First-principles data

Calculations on the (10-11) surface of Ca3Sn [P63/m] (12.4 Å film) with HSE06 yield a calculated energy band gap of 0.00 eV.
With LDA, we obtain for the (100) surface of KBH4 [P42/nmc] (11.6 Å film) a calculated direct band gap of 5.192 eV.
Calculations on Sr₂ScTiO₆ [C2/m, monoclinic] with r2SCAN (remark: doubtful) yield a DOS near E_F (about ±0.4 eV) of 0.488 states/eV per atom.
With optPBE-vdW, we obtain for the (11-20) facet of Cd₄ZnSe₂Te₃ [R3m, rhombohedral] (4.4 Å film) a calculated energy band gap of 1.87 eV.
With WC, we obtain for the (100) facet of MgIn₂Ga₂ [P4/mbm, tetragonal] (7.2 Å film) (remark: doubtful) a DOS near E_F (about ±0.2 eV) of 0.386 states/eV per atom.
With r2SCAN, we obtain for Li(Ag) in Mg₁₃Ag₂ [P-1, triclinic] (1 in 6) a lattice constant a of 5.871 Å, a b of 7.564 Å, a length of lattice vector c of 8.024 Å, a ⟨d⟩ from the doped site to its 9 NNs of 2.989 Å and a volume change per atom of 0.368 %.
With r2SCAN+SOC, we obtain for the (110) facet of Ir₂Si [Fm-3m, cubic] (11.9 Å film) an electron work function of 5.05 eV.
With r2SCAN+D3(BJ), we obtain for an ultrathin sheet of BiSb₃Se₄Te₂ [Cm, monoclinic] (1 layer) a conduction band minimum below the vacuum level of 4.58 eV.
Calculations on Ta2IrAl3 [P63/mmc] with PET-OMat-S (machine-learned potential) yield a frequency of the lowest Γ-point optical mode (negative values denote imaginary frequencies) of 65.56 cm^-1.
With PET-OMat-S (machine-learned potential), we obtain for Ag3Pt2Cu3 [C2/m] a mean atomic volume of 15.1 A^3/atom.
Calculations on the (110) surface of MgTiTa [P4/nmm] (9.2 Å film) with HSEsol yield a DOS near E_F (about ±0.2 eV) of 0.725 states/eV per atom.
With HSE06, we obtain for the (100) facet of La₂Cu₂O₅ [Pbam, orthorhombic] (5.4 Å film) (remark: doubtful: it includes the strain energy of another functional's geometry) a surface formation energy of 1.39 J/m².
With r2SCAN, we obtain for the (100) surface of AuCuZn2 [Pmmn] (6.6 Å film) an electron work function of 4.67 eV.
With PBEsol+DMFT, we obtain for a slab model of the (101) surface of CaCoSb₂ (about 8 Å thick (on the ordered crystal's own axes)) a largest persistent d-electron local moment in the paramagnet of 0.448 μ_B, a maximum instantaneous local moment of a d shell of 1.422 μ_B and a quasiparticle mass enhancement of 1.546.
With r2SCAN, we obtain for Nb₄InC₂Se [P-6m2, hexagonal] a mean atomic volume of 15.3 A^3/atom.
Calculations on the (110) facet of Rb₂KRhF₆ [Fm-3m, cubic] (9.4 Å film) with r2SCAN yield a calculated direct band gap of 2.218 eV.
With HSE06, we obtain for the (10-10) facet of In₆N₃PAs₂ [P31m, trigonal] (11.5 Å film) a conduction band minimum below the vacuum level of 4.65 eV.
Calculations on a slab model of the (100) surface of BaCdBiF (about 9 Å thick (on the ordered crystal's own axes)) with PBEsol yield an ionization energy of 2.95 eV.
Calculations on Co substituting for Cu in delafossite CuAlO2 [R-3m] (1 in 16) with r2SCAN+rVV10 yield a total spin magnetic moment of the cell of 2 μ_B and a maximum spin magnetic moment on a single atom of 1.885 μ_B.
With r2SCAN+SOC, we obtain for In₃SbS₆ [P2₁/m, monoclinic] a CBM effective mass of 0.55 m₀.
Calculations on UIrSi₃ [I4mm, tetragonal] with HSE12s yield a DOS near E_F (about ±0.2 eV) of 0.305 states/eV per atom, a spin polarization near the Fermi level of 24.43 % and a maximum spin magnetic moment on a single atom of 2.459 μ_B.
With r2SCAN+rVV10, we obtain for Hf₂MoTi₂S₅Se₅ [Cm, monoclinic] a DOS near E_F (about ±0.4 eV) of 0.230 states/eV per atom, a spin polarization near the Fermi level of 36.14 % and a maximum spin magnetic moment on a single atom of 1.313 μ_B.
With HSE06, we obtain for the (11-20) facet of MgYbGa₄ [P-6m2, hexagonal] (10.9 Å film) an electron work function of 3.98 eV.
Calculations on the (010) facet of CsRb₂LaF₆ [C2/m, monoclinic] (10.5 Å film) with PBEsol yield a surface formation energy of 0.23 J/m².